{"formula": "NiSO4", "sg": "No. 63", "xc": "derived from the RPA on the spins' coupling (on r2SCAN+U's orbitals)", "RPA stabilization energy of the lowest antiferro- or ferrimagnetic order over FM [meV per magnetic atom]": 7}